DFT results

La3AlGe (space group Fmmm) was studied in DFT-r2SCAN, where its La 5d partial density of states at the Fermi level per eV per La atom equals 0.62, its La 4f partial density of states at the Fermi level per eV per La atom equals 0.089, its Al 3p partial density of states at the Fermi level per eV per Al atom equals 0.22, its Ge 4s partial density of states at the Fermi level per eV per Ge atom equals 0.014 and its Ge 4p partial density of states at the Fermi level per eV per Ge atom equals 0.19.
Within r²SCAN shifted to the HSE06 gap, SmSnF7 (space group P21/c) is found to have a n∞ of 1.46, a clamped-ion dielectric permittivity ε(∞) of 2.13, a n(589 nm) of 1.47, a Δn (long-wavelength limit) of 0.011, a birefringence at a wavelength of 589 nm of 0.012 and an Abbe number Vd of 89.
Within r²SCAN+rVV10, Rb6Si2OS6 (space group P21/c) is found to have a formation enthalpy of -1.56 eV/atom.
TiFe4Pd (space group F-43m) was studied in DFT-r2SCAN, where its Vzz at the Ti nucleus equals 0.00 ×10²¹ V/m², its Vzz at the Fe nucleus equals -5.94 ×10²¹ V/m², its Fe quadrupolar asymmetry parameter ηQ equals 0.00 and its Vzz at the Pd nucleus equals 0.00 ×10²¹ V/m².